Computed values

## TlTmSe2 (R-3m), (10-17) surface, ending in half a plane of Tl over Se
r²SCAN+rVV10 results
surface formation energy: 0.51 J/m^2